First-principles data

- tetragonal RbSe₂ in I4/mmm: revPBE density of states within about 0.2 eV of the Fermi level 1.020 states/eV per atom, mean Fermi velocity 2.813 10⁵ m/s
- B1 HfN, -2.4% (110) biaxial strain: PBE+SOC density of states within about 0.2 eV of the Fermi level 0.283 states/eV per atom, mean Fermi velocity 11.04 10⁵ m/s